{"compound": "Zr₂NbC", "space_group": "P6̄m2, hexagonal", "method": "GGA-PBEsol", "enthalpy of formation [eV/atom]": -0.40}
{"compound": "ordered ScGa₀.₅Al₁.₅", "space_group": "Pmm2, orthorhombic", "method": "optB88-vdW", "remark": "doubtful: it includes the strain energy of another functional's geometry", "enthalpy of formation [eV/atom]": -0.52}
{"compound": "silicon carbide", "space_group": "P3m1, trigonal", "lab value": "SiC (phase not stated): formation enthalpy = -65.3 kJ/mol (298 K, marked uncertain)", "method": "MS-B86bl", "enthalpy of formation [eV/atom]": -0.28}
{"compound": "ordered Al₀.₂Ga₀.₈N", "space_group": "I4/m, tetragonal", "method": "RPA@r2SCAN", "enthalpy of formation [eV/atom]": -0.40}
{"compound": "Hf₄AgGa", "space_group": "I422, tetragonal", "method": "GGA-PBEsol", "enthalpy of formation [eV/atom]": -0.17}
{"compound": "AgSiP", "space_group": "R3m, rhombohedral", "method": "HSE", "enthalpy of formation [eV/atom]": -0.08}
{"compound": "Ta₂V₂WFe", "space_group": "P4mm, tetragonal", "method": "r2SCAN+rVV10", "remark": "doubtful", "enthalpy of formation [eV/atom]": -0.04}
{"compound": "Hf₄Ta₃WSi₄", "space_group": "I4̄2m, tetragonal", "method": "PET-OMat-S (machine-learned potential)", "enthalpy of formation [eV/atom]": -0.61}
{"compound": "CaCdCu₄O₆", "space_group": "Pmm2, orthorhombic", "method": "BEEF-vdW", "enthalpy of formation [eV/atom]": -1.08}
{"compound": "Mg₂SnZnO₄", "space_group": "Pmm2, orthorhombic", "method": "rVV10", "enthalpy of formation [eV/atom]": -1.98}
{"compound": "barium azide", "space_group": "P2₁/m, monoclinic", "lab value": "formation enthalpy = -5.3 kcal/mol, or -0.0328 eV/atom", "method": "HSE", "remark": "doubtful: two programs disagree under PBEsol", "enthalpy of formation [eV/atom]": -0.10}
{"compound": "As2SO6", "space_group": "C2/c", "lab value": "As2SO6 (phase not stated): formation enthalpy = -1194.3 kJ/mol (298.15 K)", "method": "GGA-PBEsol", "enthalpy of formation [eV/atom]": -1.25}
{"compound": "BaNbNiAs₂", "space_group": "I4̄m2, tetragonal", "method": "GGA-PBEsol", "enthalpy of formation [eV/atom]": -0.73}
{"compound": "Sc₂TiO₅", "space_group": "Cmc2₁, orthorhombic", "method": "MACE-MPA-0 (machine-learned potential)", "enthalpy of formation [eV/atom]": -3.41}
{"compound": "TiTaNbAl₅", "space_group": "P4/mmm, tetragonal", "method": "PET-OMat-S (machine-learned potential)", "enthalpy of formation [eV/atom]": -0.31}
{"compound": "Ba2LaTaO6", "space_group": "Fm-3m", "method": "r2SCAN+rVV10", "enthalpy of formation [eV/atom]": -3.41}
{"compound": "CuGaSeTe", "space_group": "Cc, monoclinic", "method": "r²SCAN", "enthalpy of formation [eV/atom]": -0.45}
{"compound": "ScZn2Si", "space_group": "P4/mmm", "method": "TPSS", "enthalpy of formation [eV/atom]": -0.41}
{"compound": "CdHg₂Se₃", "space_group": "P3m1, trigonal", "method": "TM", "enthalpy of formation [eV/atom]": -0.25}
{"compound": "Cu₃CdZn₂O₆", "space_group": "P3m1, trigonal", "method": "GGA-PBEsol", "remark": "doubtful", "enthalpy of formation [eV/atom]": -0.83}
{"compound": "SrCaZn₂Sn₂", "space_group": "P3m1, trigonal", "method": "r²SCAN", "remark": "doubtful: it relaxed to a cell whose proportions differ from the given one's by over 8%", "enthalpy of formation [eV/atom]": -0.59}
{"compound": "Zr₃C₂", "space_group": "R3̄c, rhombohedral", "method": "r²SCAN", "enthalpy of formation [eV/atom]": -0.77}
{"compound": "GaAlS₃", "space_group": "R32, rhombohedral", "method": "DFT-LDA", "enthalpy of formation [eV/atom]": -0.95}
{"compound": "KBC", "space_group": "P6₃/mmc, hexagonal", "method": "GGA-PBEsol", "enthalpy of formation [eV/atom]": 0.20}
{"compound": "WVIr₂", "space_group": "P4/mmm, tetragonal", "method": "r²SCAN", "enthalpy of formation [eV/atom]": -0.41}
{"compound": "Cu₈Ga", "space_group": "I4/mmm, tetragonal", "method": "GGA-PBEsol", "enthalpy of formation [eV/atom]": -0.05}
{"compound": "C40 VSi2", "space_group": "P6222", "lab value": "formation enthalpy = -30 kcal/mol (298 K)", "method": "HSE", "remark": "doubtful: it includes the strain energy of another functional's geometry", "enthalpy of formation [eV/atom]": -0.54}
{"compound": "Y₂HfGa₅", "space_group": "I4mm, tetragonal", "method": "optB88-vdW", "remark": "doubtful: it includes the strain energy of another functional's geometry", "enthalpy of formation [eV/atom]": -0.52}
{"compound": "AgPS", "space_group": "Pnma, orthorhombic", "method": "HSE", "enthalpy of formation [eV/atom]": -0.17}
{"compound": "Ga3AlNAs3", "space_group": "Pmm2", "method": "MACE-MPA-0 (machine-learned potential)", "enthalpy of formation [eV/atom]": -0.32}
{"compound": "Ru₃InSi₂", "space_group": "P4/mmm, tetragonal", "method": "r2SCAN-L", "remark": "doubtful: it includes the strain energy of another functional's geometry", "enthalpy of formation [eV/atom]": -0.36}
{"compound": "Pt₂Cu₃Al₃", "space_group": "P6̄2m, hexagonal", "method": "r²SCAN", "enthalpy of formation [eV/atom]": -0.56}